Simulation summary

Task: estimate the rev-vdW-DF2 result for the band of the O-H stretch of weakly hydrogen-bonded OH bonded to Si (one mode per cell) at the reacting site after the step O-H* + SiMe3(NMe2) → O-SiMe3* + HNMe2 on 4H-SiC(0001), with one OH on each top Si atom (1.0 nm² cell) (remark: not checked against measurements; an idealized termination; the product may have lower forms).
Answer: infrared intensity (per cell, field normal to the surface) 17 km/mol

Q: What does HSE06 give for Ba on Hf's site next to W on Hf's site in monoclinic HfO2 (space group P21/c) (charge -2, spin 1, about C1 symmetry, nucleus: Hf with 7 O at 2.06 to 2.27 Å, 3.41 Å from the atom with the most spin) (remark: hardly checked against measurements for such a metal; the isotropic part lacks core polarization)?
A: The principal ¹⁷⁷Hf hyperfine value (smallest in size) is 4.89 MHz, the principal ¹⁷⁷Hf hyperfine value (middle in size) is 5.30 MHz and the principal ¹⁷⁷Hf hyperfine value (largest in size) is 5.62 MHz.

Q: What does LAK with a full core hole on r2SCAN geometries give for an O atom (neighbours Zn at 1.95 Å (which has 4 O), In at 2.12 Å (6 O), In at 2.14 Å (5 O), In at 2.29 Å (6 O)) in a-InGaZnO (In:Ga:Zn = 1:1:2) (pristine, quenched model 7, 1 eV broadening, energies calibrated against the measured ZnO peak) (remark: not checked against measurements; a learned potential made the glass)?
A: The peak cross-section of the O K-edge absorption (1st of 3 peaks) is 0.78 Mb, the peak cross-section of the O K-edge absorption (2nd of 3 peaks) is 0.78 Mb and the peak cross-section of the O K-edge absorption (3rd of 3 peaks) is 0.60 Mb.

Task: estimate the r²SCAN result for an In atom (bonded to 6 O; 3.30 Å from the defect) at an O vacancy holding two H (charge +2; as one H on metal and a hydroxyl; the missing O was bonded to 2 In and 2 Zn; nearest metals Zn at 1.9 Å, In at 2.4 Å, Zn at 2.7 Å, In at 2.7 Å and Zn at 3.1 Å) in a-In-Zn-O (cation ratio In:Zn = 1:2) (remark: not checked against measurements; a learned potential made the glass; without the cell's charged background, about 0.2 eV higher per unit of positive charge; with the core hole its sign may differ).
Answer: initial-state In 1s binding-energy shift (relative to its element's mean in the defect-free film) -0.17 eV and initial-state In 1s binding-energy shift (relative to the same atom without the defect) 0.09 eV

Task: estimate the harmonic transition-state theory on rev-vdW-DF2 result for the reaction Rh(EtCp)(chd)* → Rh(EtCp)* + chd* on Rh(211) precovered with 7.9 NH per nm² (1.78 nm² cell, chd: 1,3-cyclohexadiene) (remark: this method missed its lab check on clean surfaces' barriers; may be too fast, as any rise to the separated fragments isn't counted).
Answer: log10 of the forward rate constant in s⁻¹ (200 °C) 1.6, log10 of the forward rate constant in s⁻¹ (300 °C) 3.3 and log10 of the forward rate constant in s⁻¹ (400 °C) 4.5

Task: estimate the rev-vdW-DF2 with HSE06 band edges result for Pd on Zr's site in Pb2ZrTiO6 (space group R3m) (with the pure elements as reservoirs) (remark: not checked against measurements).
Answer: formation energy with Fermi level in mid gap 9.29 eV and most stable charge with Fermi level in mid gap -2 e

Task: estimate the rev-vdW-DF2 result for cyclo[CH(SiH)CHCHCHCH]/C54-TiSi2(131), Si/Ti termination, axes a < b < c (remark: some starts fell apart, so it may be short-lived).
Answer: shortest bond from adsorbate Si to surface Si 2.40 Å, shortest bond from adsorbate Si to surface Ti 2.63 Å, shortest bond from adsorbate H to surface Ti 1.89 Å, shortest bond from adsorbate C to surface Ti 2.54 Å, Si-H bond length within the adsorbate 1.70 Å and Si-C bond length within the adsorbate 2.00 Å

Task: estimate the LAK on r2SCAN geometries result for an O atom (of a hydroxyl; neighbours Ga at 1.88 Å (which has 4 O), In at 2.18 Å (6 O); H at 0.969 Å; 0.97 Å from the defect) at interstitial H (charge +1; as a hydroxyl; nearest metals Ga at 2.4 Å, In at 2.6 Å, Zn at 2.7 Å, Ga at 2.9 Å and Zn at 3.4 Å) in low-density non-crystalline InGaZnO4 (mass density 5.24 g/cm³) (remark: such values missed their lab check; a learned potential made the glass).
Answer: quadrupole coupling C_Q of ¹⁷O -6.85 MHz and field-gradient asymmetry η 0.74

Q: What does DD-PBE0 on HSE06 geometries give for S on N's site next to a vacancy of Ga in wurtzite GaN (space group P63mc) (charge 0, spin 1, about C1 symmetry, nucleus: N with 3 Ga at 1.93 to 1.94 Å, with the most spin, mean of 2 alike)?
A: The isotropic ¹⁴N hyperfine coupling a is 17.2 MHz, the axial ¹⁴N hyperfine coupling b (A∥ = a + 2b) is 19.1 MHz, the quadrupole coupling eQVzz/h of ¹⁴N is 4.03 MHz and the net spin on the atom (in its Voronoi cell) is 0.827 electrons.

Q: What does LAK ΔSCF on r2SCAN geometries give for an O atom (bonded to 1 Ti at 1.98 Å and 2 Hf at 2.12 Å; 2.4 Å from the defect's centre; 1.9 Å into the monoclinic HfO2(010) from the electrode's outer plane) at an O vacancy (4.1 Å into the monoclinic HfO2(010) from the electrode's outer plane) in a stack of TiN(001)/m-HfO2(010)/TiN(001) stack with 7.5 extra O atoms per nm² (remark: atoms' shifts narrowly missed their lab check; one small model of the interface; includes a wider rearrangement of the stack; atoms move off their sites; the defect has rebonded away from its first site; a lower structure may be missing; the shift's zero is unsure by a few tenths of an eV)?
A: The core-level O 1s binding-energy shift (relative to the mean line 3 to 5.5 Å from the metal in the monoclinic HfO2(010) without the defect) is -0.16 eV.

Task: estimate the PBEsol on rescaled r2SCAN geometries result for B bound to the Al vacancy in tetragonal Ru2Al3 intermetallic (space group I4/mmm) (symmetry-distinct Al site of lowest energy, 4 B–Ru and 1 B–Al contacts) (remark: not checked against measurements).
Answer: binding energy of interstitial B to the vacancy (positive if they attract, without zero-point energy) 2.92 eV and binding energy of interstitial B to the vacancy (positive if they attract, with zero-point energy from r2SCAN) 2.96 eV

Q: What does PW6B95-D3(BJ)//ωB97X-D3(BJ) give for the bimolecular gas-phase exchange W(CH3)6 + Si2H6 → WH(CH3)5 + CH3SiH2SiH3 (remark: not checked against measurements)?
A: The activation enthalpy at 298 K (from separated reactants, singlet path) is 46.5 kJ/mol.

Q: What does r2SCAN with semicore states give for a Ga atom (bonded to 4 O at 1.81 to 1.91 Å) in amorphous In-Ga-Zn oxide (In:Ga:Zn = 1:4:1) (defect-free, quenched sample 5) (remark: such values missed their lab check; a learned potential made the glass)?
A: The quadrupole coupling C_Q of ⁷¹Ga is 20.4 MHz.

Task: estimate the HSE06 result for an O vacancy (charge +1; the missing O was bonded to 2 Ga and 1 Zn; nearest metals Ga at 1.7 Å, Zn at 2.3 Å, Ga at 3.1 Å, Ga at 3.3 Å and Ga at 3.4 Å) in a-Ga-Zn-O (cation ratio Ga:Zn = 2:1) (remark: not checked against measurements; a learned potential made the glass; it may ionize in a larger cell).
Answer: energy relative to the mean of the two neighbouring charge states (positive if this form is never stable) 1.01 eV

Q: What does RPBE on r2SCAN geometries give for B replacing N at the metal-centered coherent twin boundary (cations on the twin plane), (111), in cubic zirconium nitride (ZrN) (space group Fm-3m) (remark: not checked against measurements; the reference site may not be converged)?
A: The segregation energy (on the site nearest the fault plane, negative if bound) is 0.024 eV and the segregation energy (on the lowest site near the fault, negative if bound) is -0.053 eV.

Q: What does B3LYP-D4/C-PCM with 12 explicit outer waters give for [Ni(C6H5N3)2(H2O)4]2+ in water (octahedral, triplet, ligand bound by 2 ring N, protonated at ring N ×2; ligand, in any protonation state: benzotriazole)?
A: The mean bond length from Ni to the ligand's ring N is 2.080 Å, the mean bond length from Ni to water is 2.127 Å, the number of hydrogen bonds donated to the outer waters is 9 and the number of hydrogen bonds accepted from the outer waters is 4.